Computed values

formula & symmetry & case & theory & remark & rigid-block cohesive strength estimated at the separation of maximum traction in r2SCAN [GPa] \\
\hline
BeSe & F$\bar{4}$3m, cubic & (111) cleavage, split across an interplanar gap of 2.24 Å, exposing beryllium on one face and selenium on the opposite face & r²SCAN+rVV10 on r²SCAN geometries & not checked against measurements & 19.4 \\